compound & space group & system & functional & remark & surface energy per unit area [J/m^2] \\
\hline
WRu7 & P-6m2 & (20-21) surface & r2SCAN meta-GGA & - & 3.18 \\
Heusler Ni2MnSn & Fm-3m & (221) surface & r2SCAN meta-GGA & - & 1.53 \\
Gd2Si2O7 & P21/c & (10-1) surface & r2SCAN meta-GGA & - & 0.73 \\
Hf$_{7}$PdO$_{16}$ (101) & P1, no. 1 & - & r2SCAN meta-GGA & may be polar & 1.54 \\
Ni$_{2}$BaGe$_{2}$ (001) & I4/mmm, no. 139 & ISPIN = 1 & r2SCAN+rVV10 & - & 0.99 \\
W$_{12}$Y$_{5}$NaO$_{32}$ (102) & P2/m, no. 10 & - & r2SCAN meta-GGA & may be polar & 1.42 \\
L12 GaPt$_{3}$ (111) & - & - & r2SCAN meta-GGA & - & 1.61 \\
NaSbSe$_{2}$ (100) & Fd-3m, no. 227 & - & r2SCAN meta-GGA & - & 0.15 \\
Ti$_{2}$CrN$_{3}$ (001) & I4/mmm, no. 139 & - & r2SCAN meta-GGA & - & 1.19 \\
wadsleyite (Mg2SiO4) & Imma & (001) surface & r2SCAN meta-GGA & may be polar & 2.19 \\
ZnCuAgSiS$_{4}$ (310) & Pna2$_{1}$, no. 33 & - & r2SCAN meta-GGA & perhaps lowered by a distortion & 0.39 \\
GaNb$_{3}$Si$_{5}$ (201) & C2, no. 5 & - & r2SCAN meta-GGA & - & 1.94 \\
Sn$_{4}$CuPt$_{2}$ (0001) & R-3m, no. 166 & - & r2SCAN meta-GGA & - & 0.74 \\
Cs8(NO2)(N3)7 & Pc & (111) surface & r2SCAN meta-GGA & - & 0.15 \\
Fe$_{3}$Na$_{2}$O$_{6}$ (131) & C2/m, no. 12 & - & r2SCAN+U+rVV10 & - & 0.80 \\
CsTeO$_{3}$F (101) & P2$_{1}$/c, no. 14 & - & r2SCAN+rVV10 & - & 0.22 \\
NiPSe & P213 & (201) surface, no spin & r2SCAN meta-GGA & - & 0.69 \\
RhAcSi$_{3}$ (100) & I4mm, no. 107 & - & DFT (PBEsol) & - & 1.28 \\
La$_{2}$CsSbTe$_{2}$ (01-11) & P-3m1, no. 164 & - & r2SCAN+rVV10 & - & 0.55 \\
Be4BO4N & R3m & (11-20) surface & r2SCAN meta-GGA & - & 1.70 \\
ZrTaVIr3Sn2Bi & Cm & (101) surface & r2SCAN meta-GGA & may be polar & 1.94 \\
PdOsRe$_{3}$Ti$_{5}$ (100) & Pm, no. 6 & - & r2SCAN meta-GGA & - & 2.75 \\
Mo$_{5}$Cu$_{4}$O$_{17}$ (10-1) & P-1, no. 2 & - & r2SCAN meta-GGA & - & 0.45 \\
CuLiSb$_{2}$S$_{4}$ (010) & Pm, no. 6 & - & r2SCAN meta-GGA & - & 0.22 \\